Calculated properties

ωB97M-V/SMD//B3LYP-D4 gives the second transition state in the aqueous cleavage of the Ge-S bond of Ge(OH)3-SGeH3 (a cluster model of sulfur-passivated germanium) by HF with H3O⁺ (3 further explicit waters, etchant at 1 mol/L, its parts already together, associative path; at this point: H transfer) a Wiberg bond index of the Ge–S bond to the leaving group of 0.59, a charge of the central Ge in Knizia's intrinsic atomic orbital scheme of 1.63 e and an IAO charge on the leaving S of -0.31 e.
ωB97M-V/SMD//B3LYP-D4 predicts that the transition state in the aqueous cleavage of the Ge-S bond of GeH2(OH)-SGeH3 (a cluster model of GeS2) by HCl (3 further explicit waters, etchant at 1 mol/L, its parts already together, direct path with no adduct; at this point: Ge-Cl forms, Ge-S breaks and H transfer) has a Wiberg bond index of the Ge–S bond to the leaving group of 0.16, a charge of the central Ge in Knizia's intrinsic atomic orbital scheme of 0.97 e, an IAO charge on the leaving S of -0.62 e and a WBI(Ge–Cl, forming) of 0.73.
ωB97M-V/SMD//B3LYP-D4 gives the third transition state in the aqueous cleavage of the Ge-S bond of Ge(OH)3-SGeH3 (a cluster model of sulfur-passivated germanium) by H2O2 (keeping its O-O bond) (3 further explicit waters, etchant at 1 mol/L, associative path; at this point: Ge-S breaks) a Wiberg bond index of the Ge–S bond to the leaving group of 0.24, a charge of the central Ge in Knizia's intrinsic atomic orbital scheme of 1.70 e and an IAO charge on the leaving S of -0.29 e.
ωB97M-V/SMD//B3LYP-D4 gives the second intermediate in the aqueous oxidation of the Ge-S bond of GeH2(OH)-SGeH3 (a cluster model of GeS2) by H2O2 (3 further explicit waters, etchant at 1 mol/L, multistep oxidation; at this point: with the bond whole after the oxidant has split) a Wiberg bond index of the Ge–S bond to the leaving group of 0.76, a charge of the central Ge in Knizia's intrinsic atomic orbital scheme of 0.90 e and an IAO charge on the leaving S of 0.47 e.
ωB97M-V/SMD//B3LYP-D4 gives the first transition state in the aqueous cleavage of the Ge-S bond of Ge(OH)3-SGeH3 (a cluster model of sulfur-passivated germanium) by water (3 further explicit waters, in pure water, associative path; at this point: Ge-O forms and 2 H transfers) a Wiberg bond index of the Ge–S bond to the leaving group of 0.82, a charge of the central Ge in Knizia's intrinsic atomic orbital scheme of 1.50 e, an IAO charge on the leaving S of -0.51 e and a WBI(Ge–O, forming) of 0.51.
ωB97M-V/SMD//B3LYP-D4 gives the fourth transition state in the aqueous oxidation of the Ge-S bond of GeH2(OH)-SGeH3 (a cluster model of GeS2) by H2O2 (3 further explicit waters, etchant at 1 mol/L, multistep oxidation; at this point: Ge-S breaks and H transfer) a Wiberg bond index of the Ge–S bond to the leaving group of 0.17, a charge of the central Ge in Knizia's intrinsic atomic orbital scheme of 1.11 e and an IAO charge on the leaving S of 0.15 e.
ωB97M-V/SMD//B3LYP-D4 gives the first transition state in the aqueous cleavage of the Ge-S bond of Ge(OH)3-SGeH3 (a cluster model of sulfur-passivated germanium) by H3PO4 (3 further explicit waters, etchant at 1 mol/L, associative path; at this point: Ge-O forms and H transfer) a Wiberg bond index of the Ge–S bond to the leaving group of 0.98, a charge of the central Ge in Knizia's intrinsic atomic orbital scheme of 1.48 e, an IAO charge on the leaving S of -0.46 e and a WBI(Ge–O, forming) of 0.12.
ωB97M-V/SMD//B3LYP-D4 gives the first transition state for cleavage of the Ge–S bond in the GeS$_{2}$ cluster model GeH$_{2}$(OH)-SGeH$_{3}$ by OH⁻ in aqueous solution (3 further explicit waters, etchant at 1 mol/L, associative path; at this point: Ge-O forms and H transfer) a Wiberg bond index of the Ge–S bond to the leaving group of 0.72, a charge of the central Ge in Knizia's intrinsic atomic orbital scheme of 0.94 e, an IAO charge on the leaving S of -0.59 e and a WBI(Ge–O, forming) of 0.29.
ωB97M-V/SMD//B3LYP-D4 predicts that the first transition state in GeS$_{2}$ hydrolysis in liquid water, modeled as Ge-S bond breaking in the GeH$_{2}$(OH)-SGeH$_{3}$ cluster (3 further explicit waters, in pure water, associative path; at this point: Ge-O forms and 3 H transfers) has a Wiberg bond index of the Ge–S bond to the leaving group of 0.47, a charge of the central Ge in Knizia's intrinsic atomic orbital scheme of 1.01 e, an IAO charge on the leaving S of -0.68 e and a WBI(Ge–O, forming) of 0.52.
ωB97M-V/SMD//B3LYP-D4 predicts that the second transition state in the aqueous oxidation of the Ge-S bond of GeH2(OH)-SGeH3 (a cluster model of GeS2) by H2O2 (3 further explicit waters, etchant at 1 mol/L, multistep oxidation; at this point: 2 H transfers) has a Wiberg bond index of the Ge–S bond to the leaving group of 0.69, a charge of the central Ge in Knizia's intrinsic atomic orbital scheme of 0.91 e and an IAO charge on the leaving S of 0.41 e.